DFT results

amorphous Ge32Si24Te44 by r²SCAN with HSE06's shift (remark: a learned potential made the glass) => refractive index at 1550 nm 3.995
amorphous Co77Fe12B11 by DFT (r2SCAN) (remark: a learned potential made the glass) => mass density 8.445 g/cc, mean coordination number ⟨r⟩ 12.4, average nearest-neighbor bond length 2.464 Å, energy of formation from the elements 0.0624 eV atom⁻¹
amorphous germanium-antimony-selenium-sulfur (12.5 at.% Ge, 25 at.% Sb, 34.4 at.% Se and 28.1 at.% S) by r²SCAN+D3 (remark: a learned potential made the glass) => form. energy -0.225 eV atom⁻¹
amorphous As18Te82 by hybrid DFT (HSE06) (remark: a learned potential made the glass) => calculated electronic gap not counting tail states 1.16 eV
amorphous Ta58Ti42 oxide by r²SCAN with HSE06's shift (remark: a learned potential made the glass) => calculated optical gap E_opt from Tauc extrapolation 4.28 eV, refractive index at 633 nm 2.222
amorphous Al60La33Si7 oxide by DFT (r2SCAN) (remark: a learned potential made the glass) => static dielectric constant ε_0 13.3
a-Ga-Sn-Zn-O (cation ratio Ga:Sn:Zn = 40:34:26) by r²SCAN+rVV10 (remark: a learned potential made the glass) => mass density 5.933 g/cc, Young's modulus of elasticity 124 GPa, mean cation coordination number 5.04, average nearest-neighbor bond length 1.988 Å, energy of formation from the elements -1.82 eV atom⁻¹
a-Ta-Al-O (cation ratio Ta:Al = 75:25) by r²SCAN with HSE06's shift (remark: a learned potential made the glass) => calculated optical gap E_opt from Tauc extrapolation 4.73 eV, refractive index at 633 nm 2.006
a-Al-Hf-Nb-O (cation ratio Al:Hf:Nb = 56:34:10) by r²SCAN with HSE06's shift (remark: a learned potential made the glass) => calculated optical gap E_opt from Tauc extrapolation 4.45 eV, refractive index at 633 nm 1.911
amorphous In20Ge13Se67 by r²SCAN+rVV10 (remark: a learned potential made the glass) => mass density 4.882 g/cc, Young's modulus of elasticity 22.9 GPa, mean coordination number ⟨r⟩ 3.07, average nearest-neighbor bond length 2.561 Å, energy of formation from the elements -0.356 eV atom⁻¹
amorphous Ta59W27Nb14 oxide by r²SCAN with HSE06's shift (remark: a learned potential made the glass) => calculated optical gap E_opt from Tauc extrapolation 4.05 eV, refractive index at 633 nm 2.109
amorphous Al-doped Ta2O5 (16 cation % Al) by r²SCAN+rVV10 (remark: a learned potential made the glass) => mass density 6.914 g/cc, Young's modulus of elasticity 85.3 GPa, mean cation coordination number 5.37, average nearest-neighbor bond length 1.930 Å, energy of formation from the elements -3.04 eV atom⁻¹
a-Al-Sr-Si-O (cation ratio Al:Sr:Si = 50:37:13) by DFT (r2SCAN) (remark: a learned potential made the glass) => form. energy -3.178 eV atom⁻¹
amorphous Al oxynitride with 47% N by DFT (r2SCAN) (remark: a learned potential made the glass) => static dielectric constant ε_0 9.37
amorphous B-doped SiO2 (24 cation % B) by r²SCAN+rVV10 (remark: a learned potential made the glass) => mass density 2.165 g/cc, Young's modulus of elasticity 59.4 GPa, mean cation coordination number 3.76, average nearest-neighbor bond length 1.573 Å, energy of formation from the elements -2.87 eV atom⁻¹
amorphous Al72Mg23Nb5 oxide by DFT (r2SCAN) (remark: a learned potential made the glass) => static dielectric constant ε_0 9.22